Computed values

aminated m-HfO$_{2}$(001) with 3.8 bridging NH$_{2}$/nm² and 3.8 bridging OH/nm², reaction NH2* + aniline → NHPh* + NH3, surface cell area 1.06 nm², p = 10 Pa by transition-state theory on r²SCAN+rVV10 (remark: this method missed its lab check on sticking probabilities; the slab has a lower form) -> activation energy of the reaction from the adsorbed state, from the local Arrhenius slope at 250 °C 0.77 eV, log10 of the frequency factor for reaction of the adsorbed molecule in s⁻¹ at 250 °C 13.0, log10 of the rate constant from the adsorbed state in s⁻¹ at 250 °C 5.6, log10 of the back-reaction rate constant in s⁻¹ at 250 °C 12.5, log10 of the reactive uptake coefficient at 250 °C -3.6
amorphous SiO$_{2}$ with 4.1×10¹⁴ OH/cm², reaction [C4H9O3P]H* + RuO4 → [C4H9O3P]ORuO2(OH)* at a full inhibitor layer of butylphosphonic acid (bound by BuPO3H2 + OH* → PC4H10O3* + H2O; 3.4 per nm²), less one molecule per cell,, surface cell area 1.45 nm², p = 10 Pa by transition-state theory on HSE06-D3(BJ)//r²SCAN+rVV10 (remark: not checked against measurements; its electronic state is in doubt; one patch of a glass that a learned potential made; the slab has a lower form; with estimated vibrations) -> activation energy of the reaction from the adsorbed state, from the local Arrhenius slope at 250 °C 1.03 eV, log10 of the rate constant from the adsorbed state in s⁻¹ at 250 °C 2.1, log10 of the back-reaction rate constant in s⁻¹ at 250 °C -10.6, log10 of the reactive uptake coefficient at 250 °C -7.8
clean Mo(110), reaction Hf(NMe2)4 → C8H23HfN4* + H* (by C-H scission; Hf(NMe2)4 = tetrakis(dimethylamido)hafnium) at a full inhibitor layer of acetylacetone (enol) (bound by Hacac → C5H7O2* + ½ H2; 3.3 per nm²), surface cell area 1.54 nm², p = 10 Pa by transition-state theory on rev-vdW-DF2//r²SCAN+rVV10 (remark: not checked against measurements; with estimated vibrations) -> activation energy of the reaction from the adsorbed state, from the local Arrhenius slope at 250 °C 2.15 eV, log10 of the rate constant from the adsorbed state in s⁻¹ at 250 °C -11.6, log10 of the reactive uptake coefficient at 250 °C -25.7
a-Si$_{3}$N$_{4}$ (4.3 NH$_{2}$/nm², 4.3 NH/nm²) after the reaction N-H* + WCl$_{5}$ → N-WCl$_{4}$* + HCl, reaction WCl4* + H2 → WHCl3* + HCl, surface cell area 1.16 nm², p = 10 Pa by transition-state theory on rev-vdW-DF2//r²SCAN+rVV10 (remark: not checked against measurements; its edge-sharing tetrahedra may be unusually reactive; one patch of a glass that a learned potential made; the slab has a lower form) -> activation energy of the reaction from the adsorbed state, from the local Arrhenius slope at 250 °C 1.14 eV, log10 of the rate constant from the adsorbed state in s⁻¹ at 250 °C -0.5, log10 of the back-reaction rate constant in s⁻¹ at 250 °C 8.5, Arrhenius activation energy for product desorption into the gas phase at 250 °C 0.42 eV, log10 of the desorption rate constant of the gaseous product in s⁻¹ at 250 °C 11.0, log10 of the reactive uptake coefficient at 250 °C -14.1
clean Ru(0001), reaction [C5H5N]* + Ru(dmbd)(CO)3 → [C5H5N]Ru(dmbd)(CO)2* + CO (Ru(dmbd)(CO)3 = tricarbonyl(2,3-dimethylbutadiene)ruthenium) at a full inhibitor layer of pyridine (bound by pyridine → pyridine*; 2.5 per nm²), surface cell area 1.57 nm², p = 10 Pa by transition-state theory on r²SCAN+rVV10 (remark: not checked against measurements; from a constrained structure, not a true saddle; with estimated vibrations) -> activation energy of the reaction from the adsorbed state, from the local Arrhenius slope at 250 °C 1.57 eV, log10 of the frequency factor for reaction of the adsorbed molecule in s⁻¹ at 250 °C 11.7, log10 of the rate constant from the adsorbed state in s⁻¹ at 250 °C -3.4, log10 of the back-reaction rate constant in s⁻¹ at 250 °C 10.0, log10 of the reactive uptake coefficient at 250 °C -15.5
amorphous TiO2 with 4.1 OH per nm², reaction O-H* + MoO2Cl2 → O-MoO2Cl* + HCl at a full inhibitor layer of acetic acid (bound by AcOH + OH* → C2H3O2* + H2O; 4.1 per nm²), less one molecule per cell,, 1.46 nm² cell, gas at 10 Pa by transition-state theory on rev-vdW-DF2//r²SCAN+rVV10 (remark: not checked against measurements; one patch of a glass that a learned potential made; with estimated vibrations) -> activation energy of the reaction from the adsorbed state, from the local Arrhenius slope at 400 °C 0.62 eV, log10 of the rate constant from the adsorbed state in s⁻¹ at 400 °C 8.6, log10 of the back-reaction rate constant in s⁻¹ at 400 °C 9.2, log10 of the reactive uptake coefficient at 400 °C -3.7
bare W(110), reaction [C5H14NSi]* + Mo(NtBu)2(NMe2)2 → NMe2* + [C5H14NSi]Mo(NtBu)2(NMe2)* (Mo(NtBu)2(NMe2)2 = bis(tert-butylimido)bis(dimethylamido)molybdenum) at a full inhibitor layer of (dimethylamino)trimethylsilane (bound by SiMe3(NMe2) → SiC5H14N* + ½ H2; 2.0 per nm²), 1.48 nm² cell, gas at 10 Pa by transition-state theory on rev-vdW-DF2//r²SCAN+rVV10 (remark: not checked against measurements; its electronic state is in doubt; with estimated vibrations) -> activation energy of the reaction from the adsorbed state, from the local Arrhenius slope at 250 °C 2.19 eV, log10 of the rate constant from the adsorbed state in s⁻¹ at 250 °C -11.8, log10 of the forward turnover frequency in s⁻¹ at 250 °C, neglecting the reverse reaction -22.8
amorphous Ta$_{2}$O$_{5}$ with 4.7×10¹⁴ OH/cm², reaction [C4H12NSi]* + Ru(tmm)(CO)3 → [C4H12NSi]Ru(tmm)(CO)2* + CO (Ru(tmm)(CO)3 = tricarbonyl(trimethylenemethane)ruthenium) at a full inhibitor layer of bis(dimethylamino)dimethylsilane (bound by SiMe2(NMe2)2 + H* → SiC4H12N* + C2H7N; 3.1 per nm²), surface cell area 1.27 nm², p = 10 Pa by transition-state theory on rev-vdW-DF2//r²SCAN+rVV10 (remark: not checked against measurements; an unconfirmed saddle; one patch of a glass that a learned potential made; the slab has a lower form; with estimated vibrations) -> activation energy of the reaction from the adsorbed state, from the local Arrhenius slope at 250 °C 1.78 eV, log10 of the rate constant from the adsorbed state in s⁻¹ at 250 °C -4.2, log10 of the back-reaction rate constant in s⁻¹ at 250 °C 8.1, log10 of the reactive uptake coefficient at 250 °C -19.3
amorphous Al$_{2}$O$_{3}$ with 7.2×10¹⁴ OH/cm², reaction [C6H6N]* + MoCl5 → Cl* + [C6H6N]MoCl4 at a full inhibitor layer of aniline (bound by aniline + OH* → C6H6N* + H2O; 4.5 per nm²), less one molecule per cell,, surface cell area 1.11 nm², p = 10 Pa by transition-state theory on rev-vdW-DF2//r²SCAN+rVV10 (remark: not checked against measurements; from a constrained structure, not a true saddle; one patch of a glass that a learned potential made; the slab has a lower form; with estimated vibrations) -> activation energy of the reaction from the adsorbed state, from the local Arrhenius slope at 400 °C 0.53 eV, log10 of the rate constant from the adsorbed state in s⁻¹ at 400 °C 6.4, log10 of the reactive uptake coefficient at 400 °C -6.7
clean Cu(111), reaction Ru(tmm)(CO)3 → Ru(tmm)(CO)2* + CO* (Ru(tmm)(CO)3 = tricarbonyl(trimethylenemethane)ruthenium) at a full inhibitor layer of ethanol (bound by EtOH → C2H5O* + ½ H2; 4.7 per nm²), surface cell area 1.48 nm², p = 10 Pa by transition-state theory on r²SCAN+rVV10 (remark: not checked against measurements; the inhibitors move aside, over an unknown barrier; the top may be a constrained point on the way into the layer; with estimated vibrations) -> activation energy of the reaction from the adsorbed state, from the local Arrhenius slope at 250 °C 0.97 eV, log10 of the frequency factor for reaction of the adsorbed molecule in s⁻¹ at 250 °C 13.0, log10 of the rate constant from the adsorbed state in s⁻¹ at 250 °C 3.7, log10 of the back-reaction rate constant in s⁻¹ at 250 °C 8.2, log10 of the forward turnover frequency in s⁻¹ at 250 °C, neglecting the reverse reaction -7.0
bare TiN(100), reaction [C4H10O3P]* + Mo(cht)(CO)3 → [C4H10O3P]Mo(cht)(CO)2* + CO (Mo(cht)(CO)3 = tricarbonyl(cycloheptatriene)molybdenum) at a full inhibitor layer of butylphosphonic acid (bound by BuPO3H2 → PC4H10O3* + ½ H2; 5.6 per nm²), less one molecule per cell,, 1.78 nm² cell, gas at 10 Pa by transition-state theory on rev-vdW-DF2//r²SCAN+rVV10 (remark: not checked against measurements; a higher saddle may lie on the way; a spectator ligand has slipped on or left its metal; its electronic state is in doubt; with estimated vibrations) -> activation energy of the reaction from the adsorbed state, from the local Arrhenius slope at 250 °C 3.74 eV, log10 of the rate constant from the adsorbed state in s⁻¹ at 250 °C -25.2
silicon (100) surface, 2×1 dimer reconstruction, with one hydrogen atom on each dimer atom, reaction AsH3 → AsH2* + H* (opening one of the surface's Si-Si bonds), surface cell area 1.18 nm², p = 10 Pa by transition-state theory on HSE06-D3(BJ)//r²SCAN+rVV10 (remark: r2SCAN+rVV10 missed its lab check on sticking probabilities) -> activation energy of the reaction from the adsorbed state, from the local Arrhenius slope at 250 °C 1.68 eV, log10 of the rate constant from the adsorbed state in s⁻¹ at 250 °C -4.4, log10 of the back-reaction rate constant in s⁻¹ at 250 °C -6.0, log10 of the reactive uptake coefficient at 250 °C -16.8